Calculated properties

When the reaction O-H* + MoF6 → O-MoF5* + HF on amine-functionalized monoclinic HfO2(001) bearing 3.8 bridging NH2 and 3.8 bridging OH groups per square nanometer (1.06 nm² supercell, gas pressure 10 Pa) is calculated with transition-state theory on optB88-vdW//r2SCAN+rVV10 (remark: r2SCAN+rVV10 missed its lab check on sticking probabilities; a lower path may exist; includes a surface proton's move; the slab has a lower form), the log10 of the net rate per site in s⁻¹, ignoring competing reactions (150 °C) is 3.4, the log10 of the net rate per site in s⁻¹, ignoring competing reactions (250 °C) is 2.7, the log10 of the net rate per site in s⁻¹, ignoring competing reactions (350 °C) is 2.3 and the log10 of the net rate per site in s⁻¹, ignoring competing reactions (450 °C) is 1.9.